Sr<sub>3</sub>Au<sub>2</sub>Ga<sub>4</sub>(010) surface (No. 12), 4.5 Å film by HSE06 => computed band-gap energy 0.00 eV
RuCoCu(10-10) surface (No. 164), 8.9 Å film by HSE06 => N(E) within ~0.2 eV of E<sub>F</sub> 0.362 states/eV per atom, spin polarisation of the electronic states near the Fermi level -22.89 %, maximum local spin moment 2.302 Bohr magnetons
InGa<sub>3</sub>P<sub>2</sub>As<sub>2</sub> (No. 38), neutral interstitial Li atom (Li<sub>i</sub>), 32-atom cell, from the pure elements by r2SCAN+D3(BJ)-ATM => E<sub>form</sub> 0.39 eV
stannite Cu2HgSiTe4 (I-42m) by SCAN (remark: doubtful: it includes the strain energy of another functional's geometry) => E<sub>f</sub> -0.12 eV atom⁻¹